Computed values

DFT (PBEsol) gives the (100) face of orthorhombic Hg<sub>3</sub>STe<sub>2</sub> (Imm2) (11.2 Å thick) an IP of 5.0 eV.
HSEsol predicts that a (110) slab of BaPdS<sub>2</sub> (around 11 angstroms thick, outermost barium swapped out for strontium) has an IP of 4.6 eV.
In experiments on CuI (F-43m), the ionisation energy is 6 eV (photoemission threshold). rVV10 predicts that a nanosheet of beta-CuI (P-3m1) (2-layer slab) has an IP of 4.9 eV.
HSE03 gives the (010) surface of GdNbO4 (P2/c) (10.9 Å film) an IP of 7.9 eV.
hybrid DFT (HSE06) gives the (010) face of monoclinic SrW<sub>2</sub>O<sub>6</sub> (C2/m) (17.6 Å thick) an IP of 6.7 eV.
DFT (PBEsol) gives the (100) face of tetragonal BaAlSiF (P4/nmm) (8.4 Å thick) an IP of 3.4 eV.
DFT (PBEsol) predicts that a nanosheet of TiSn<sub>2</sub>Pt<sub>2</sub>Se<sub>10</sub> has an IP of 5.5 eV.
DFT (r2SCAN) gives a (001) slab of TiO<sub>2</sub> (around 7 angstroms thick, outermost titanium swapped out for tantalum) an IP of 3.6 eV.
HSE12s gives the (001) face of monoclinic RhTaO<sub>4</sub> (P2/c) (7.7 Å thick) an IP of 7.2 eV.
DFT (r2SCAN) predicts that the (101) surface of LaAgF4 (P4/mmm) (6.6 Å film) has an IP of 6.3 eV.
hybrid DFT (HSE06) gives the (110) surface of Ta2SnO6 (C2/m) (3.5 Å film) (remark: doubtful: the cell's symmetry or starting geometry may have kept it from a lower structure) an IP of 7.1 eV.
DFT (LDA) predicts that the (010) surface of BeZnSe2 (Pmn21) (7.6 Å film) has an IP of 5.9 eV.
hybrid DFT (HSE06) predicts that the (110) surface of Tl2TiCl2Br4 (C2/m) (11.5 Å film) has an IP of 7.4 eV.
DFT (PBEsol) gives a neutral palladium-on-selenium antisite defect in a sheet of PdSeO<sub>3</sub> (40-atom supercell) (remark: doubtful) an IP of 5.2 eV.
HISS gives the (100) face of orthorhombic Mg<sub>2</sub>Cd<sub>3</sub>S<sub>3</sub>Se<sub>2</sub> (Imm2) (8.3 Å thick) an IP of 6.8 eV.
DFT (LDA) gives the (010) face of monoclinic CuCd<sub>2</sub>GaS<sub>4</sub> (Cm) (3.9 Å thick) an IP of 5.5 eV.
DFT (LDA) gives the (11-20) face of hexagonal Y<sub>2</sub>CS (P6<sub>3</sub>/mmc) (9.2 Å thick) an IP of 3.6 eV.
DFT (r2SCAN) predicts that the (010) face of monoclinic Ga<sub>4</sub>AlP<sub>3</sub>Sb<sub>2</sub> (Cm) (6.1 Å thick) has an IP of 5.3 eV.
DFT (PBEsol) predicts that a fluorine atom occupying a chlorine lattice site in a sheet of CdClI (1 out of 12) has an IP of 6.3 eV.
MVS predicts that the (010) face of orthorhombic Ga<sub>2</sub>AlP<sub>2</sub>Sb (Imm2) (12.0 Å thick) has an IP of 5.1 eV.
DFT (PBEsol) predicts that the (11-20) face of rhombohedral MgLa<sub>2</sub>SnO<sub>6</sub> (R-3) (5.7 Å thick) has an IP of 5.8 eV.
optPBE-vdW predicts that the (010) face of monoclinic InGa<sub>2</sub>As<sub>2</sub>Sb (Cm) (6.3 Å thick) has an IP of 5.0 eV.
DFT (r2SCAN) gives the (110) face of tetragonal In<sub>2</sub>PSb (I-42d) (4.4 Å thick) an IP of 5.3 eV.
DFT (r2SCAN) predicts that the (11-20) face of rhombohedral LiMgH<sub>3</sub> (R-3) (7.4 Å thick) has an IP of 5.6 eV.
vdW-DF3-opt1 predicts that the (010) face of orthorhombic In<sub>2</sub>AlP<sub>3</sub> (Cmc2<sub>1</sub>) (10.5 Å thick) has an IP of 5.2 eV.
DFT (r2SCAN) gives the (100) face of tetragonal Cu<sub>2</sub>InAlTe<sub>4</sub> (I-42m) (6.1 Å thick) an IP of 4.9 eV.
HSEsol gives a sheet of SnH2F2 (P21) (2 layers) an IP of 6.6 eV.
vdW-DF-C09 predicts that the (010) face of triclinic LiC<sub>2</sub>HO<sub>2</sub> (P-1) (9.4 Å thick) has an IP of 6.2 eV.
hybrid DFT (HSE06) gives the (110) face of tetragonal BeCdSe<sub>2</sub> (I-42d) (8.0 Å thick) an IP of 6.5 eV.
DFT (r2SCAN) predicts that the (010) face of monoclinic Al<sub>2</sub>Te<sub>3</sub> (Cc) (6.3 Å thick) has an IP of 5.5 eV.
DFT (r2SCAN) gives the (101) surface of CsIF (I4/mmm) (8.5 Å film) an IP of 4.6 eV.
DFT (r2SCAN) predicts that the (001) face of monoclinic CoVO<sub>4</sub> (C2/m) (11.8 Å thick) has an IP of 6.2 eV.